Calculated properties

| Compound | Case | Method | Remark | log10 of the ratio of the uptake rate on Cu(111) to that on SiO2 at 150 °C | log10 of the ratio of the uptake rate on Cu(111) to that on SiO2 at 250 °C |
|---|---|---|---|---|---|
| bare Cu(111) versus amorphous SiO2 with 4.1 OH per nm² | initial uptake of tetrakis(dimethylamido)zirconium after the inhibitor (dimethylamino)trimethylsilane (100 Pa; a full layer wherever it stays), precursor at 10 Pa | transition-state theory on r2SCAN+rVV10 (no better than guessing on published processes) | this method missed its lab check on sticking probabilities; first steps on ideal surfaces, not a film's selectivity; one patch of a glass that a learned potential made; the slab has a lower form; this approach missed its lab check on selectivity; uptake on Cu(111) may be too high; uptake on SiO2 may be too high | 19.9 | 18.1 |